perfluoronaphthalene (C10F8), under 1.5 GPa by r2SCAN+D4 → calculated band gap 3.2 eV
yttrium iridium oxide Y6IrO12 (R-3), uniaxial [0001] strain of +4.5%, laterally clamped by DFT-r2SCAN → calculated band gap 1.0 eV